| compound | symmetry | case | theory | work function [eV] |
|---|---|---|---|---|
| Ga2 Hf1 Li1 Rh4 | P4/mmm, No. 123 | (111) facet | DFT (r2SCAN) | 4.0 |
| Mg3Ni2 | P-3m1 | (01-12) surface, no spin | DFT (r2SCAN) | 3.6 |